Simulation summary

formula, symmetry, case, experiment, functional, remark, result
W2Al2S7O, #44, -, -, r2SCAN, doubtful: the cell and its end members may not have kept one structure, ΔH_mix relative to WAlO4 (Cmmm) and WAlS4 (Cmmm) 33.20 meV atom⁻¹
CaAu4P2, R-3m, -, -, rMS-RPBEl, -, D(E) averaged from about 0.2 eV below to about 0.2 eV above EF 0.191 states/eV per atom
NiAuIn, #74, -, -, HISS+SOC, -, D(E) averaged from about 0.2 eV below to about 0.2 eV above EF 0.358 states/eV per atom
TmBi2O4Br, #123, -1.5% biaxial strain in the (001) plane, -, HSE06, -, net spin moment 0.2 μ_B/atom
Ti2Se3, #167, -, -, PBEsol, -, ΔEf -1.2 eV/atom
Nb2TaMo3, #99, -, -, r2SCAN, -, ρ(300 K) 7 μΩ cm
Cr2Mn, Cmcm, -0.8% biaxial strain in the (010) plane, -, r2SCAN, -, d_max from Mn to its first coordination shell 2.798 Å; ε⊥ (normal to the (010) plane) 0.684 %
GaAl3P3Sb, #8, at 4 GPa, -, HSE06, without LO-TO splitting, highest phonon wavenumber at q = 0 (without LO–TO splitting) 456 cm⁻¹
YCo2Ni2Sn, #65, -, -, SCAN+rVV10, -, D(E) averaged from about 0.4 eV below to about 0.4 eV above EF 0.710 states/eV per atom; spin polarisation of the electronic states near the Fermi level -16.92 %; maximum spin magnetic moment on a single atom 1.748 μB
Ba2MgH6, P-3m1, -, -, r2SCAN, -, volume 14 A^3/atom
Y2In2Se3S3, #1, -, -, PBEsol, -, low-frequency dielectric constant 20
LiIrTe2, #164, +2.25% shear strain between [11-20] and [1-100], -, LDA, -, computed band-gap energy 0.0 eV
NaY2AgSe4, P2/m, -2% uniaxial strain along [010], -, r2SCAN0, -, volume 24 A^3/atom
Ba2Ir2Zn, #71, -, -, TM, -, D(E) averaged from about 0.2 eV below to about 0.2 eV above EF 0.771 states/eV per atom
VNi5, #65, -, -, AM05, -, D(E) averaged from about 0.2 eV below to about 0.2 eV above EF 1.093 states/eV per atom
In2Ga2PSb3, #156, -, -, PET-MAD-S 1.6 (machine-learned potential), -, lowest zone-centre optic mode frequency (negative when imaginary) 29.41 cm⁻¹
Sn7STe6, #166, -, -, PBEsol, -, bulk modulus B0 49 GPa
KAgTiF6, P312, -, -, SevenNet-0+D3(BJ) (machine-learned potential), -, volume 17 A^3/atom
Mo2PtRh, #123, -, -, LDA, -, volume 14 A^3/atom
BeCdSe2, #115, "+1% biaxial strain in the (001) plane, other dimensions held", -, HSE06, -, computed band-gap energy 2.4 eV
Zn3Mg2STe4, #160, -, -, HSE06, -, computed minimum direct band gap 1.397 eV
LaCu2B2C, #139, on the lattice of LaIr2B2C, -, vdW-DF-cx, -, D(E) averaged from about 0.2 eV below to about 0.2 eV above EF 0.461 states/eV per atom
BaZrPt, P4/nmm, -, -, r2SCAN+SOC, -, volume 29 A^3/atom
ilmenite-type MgSnO3, #148, -, "MgSnO3 (phase not stated): optical gap 3.38 eV (film, direct allowed, spray-deposited from 1:1 Mg:Sn solution, annealed at 500 C, Tauc plot)", LDA, -, computed band-gap energy 2.8 eV